DFT results

r2SCAN+D3(BJ)-ATM predicts that yttrium at the scandium position (Y_Sc) in ScCu2O4 [C2/c, #15] (sublattice concentration 1/4) has a spin polarization near the Fermi level of 48.49 %, a net spin magnetic moment per cell of 3.999 Bohr magnetons and a largest local magnetic moment (spin contribution) of 0.573 Bohr magnetons.